r²SCAN run on CaTi36Si17N18 in P-6m2 finished: density = 4.64 g/cm³, energy above competing phases = 104 meV/atom, cohesive energy = 5.94 eV/atom, states at Fermi level = 0.37 per eV per atom
PBEsol run on orthorhombic B3AsO6 in P2_12_12_1 finished: density = 2.25 g/cm³, energy above competing phases = 42 meV/atom
r²SCAN run on rhombohedral Zr5C4N in R-3m finished: density = 6.67 g/cm³, energy above competing phases = 10 meV/atom, cohesive energy = 7.58 eV/atom, states at Fermi level = 0.16 per eV per atom
r²SCAN run on MnNiAl2 in I4/mmm finished: density = 5.47 g/cm³, energy above competing phases = 82 meV/atom, cohesive energy = 4.18 eV/atom, states at Fermi level = 0.56 per eV per atom
r²SCAN run on trigonal Co3Ir2Pt in P3m1 finished: density = 16.04 g/cm³, energy above competing phases = 93 meV/atom, cohesive energy = 5.67 eV/atom, states at Fermi level = 0.54 per eV per atom
r2SCAN+U+rVV10 run on monoclinic Cu6Al7GeO15(OH) in Pm finished: density = 4.91 g/cm³, energy above competing phases = 42 meV/atom
r²SCAN run on hexagonal Ta2S3 in P-62m finished: density = 8.54 g/cm³, cohesive energy = 5.86 eV/atom, states at Fermi level = 0.456 per eV per atom
r2SCAN+U run on triclinic Fe2Si4O11 in P-1 finished: density = 2.80 g/cm³, energy above competing phases = 66 meV/atom